DFT results

PBEsol predicts that HfSi2O6 (C222, no. 21) (-0.8% biaxial strain in the (100) plane) has a strain-induced change in total energy of 1.216 meV per atom and a direction-averaged in-plane stress σip (positive for tension) of -1.184 GPa. PBEsol gives CdPbSeTe (P3m1) a density of 6.001 g/cm³, an average nearest-neighbor distance of 2.749 Å, a cell length a of 4.623 Å, a c lattice constant of 7.868 Å and a Pb-site bond length averaged over the 4 nearest neighbours of 2.974 Å.